[r²SCAN+rVV10] rutile TiO2 supercell (8 formula units) with 2 Sc substituting for Ti and 2 Cl for O, lowest arrangement found, stress-free, space group Imma, the ideal rutile cell's axes a ≤ b (remark: this method missed its lab check; undoped rutile TiO2 comes out much too soft): soft-mode frequency along the a axis = 65 1/cm, frequency of the soft mode polarized along b = 65 1/cm, frequency of the soft mode polarized along c = 68 1/cm, fractional soft-mode contribution to ε_ion along a = 0.20, soft-mode dielectric strength normalised to the sum over all polar phonons (E ∥ b) = 0.20, soft-mode fraction of the ionic dielectric tensor component ε_ion,cc = 0.11